DFT results

A (110)-oriented surface of Fr2Ni3Te4 in Fmmm (8.6 Å film) was studied in DFT-PBEsol, where its surface energy equals 0.57 J/m2.
Within PBEsol+DMFT, a (100)-oriented surface of MnAu2Ag in I-4m2 (8.0 Å film) is found to have a largest lasting moment of a d shell in the paramagnet of 4.053 μB and a largest instantaneous moment of a d shell of 4.104 μB.
A (110)-oriented surface of TiTaMoRh in F-43m (6.6 Å film) was studied in HSEsol+SOC, where its work function equals 4.68 eV.
An In substitutional on Hf (InHf) in HfSi2 in C2/c (1 in 10) was studied in hybrid DFT (HSE06), where its substitution energy equals 5.12 eV.
Within hybrid DFT (HSE06), a sheet of CoFCl is found to have an electron affinity of 4.18 eV.
In2HfSiO7 in Cm was studied in vdW-DF3-opt1, where its volume equals 13.5 Å³/atom.
Within hybrid DFT (HSE06), the (001) surface of TiNiP in Pnma (6.9 Å film) is found to have a net moment of 0.33 μB/atom.
A Hf substitutional on Sr (HfSr) (next to 8 Ag and 4 Zn) in Sr2Ag3Zn in Fmmm (1 in 12) was studied in DFT (r2SCAN), where its density of states within about 0.4 eV of the Fermi level equals 0.548 states/eV per atom.
Within r2SCAN+rVV10, a neutral Co vacancy in SrRhCoSi2 in I-4m2 (25-atom cell) is found to have a density of states within about 0.4 eV of the Fermi level of 0.393 states/eV per atom.
An Au substitutional on Pt (AuPt) in LaIrPtGa2 in Cmme (1 in 6) was studied in PET-OMat-S (machine-learned potential), where its substitution energy equals 0.80 eV.
Within DFT (LDA), Y2Ni4CuAs3 in P-4m2 is found to have a density of states within about 0.4 eV of the Fermi level of 0.576 states/eV per atom.
Within MS-B86bl, a neutral H interstitial defect (H_i) in Cs2LiPO4 in Cmc21 (32-atom cell) (remark: doubtful: the cell's symmetry or starting geometry may have kept it from a lower structure) is found to have a largest spin moment on one atom of 0.049 μB.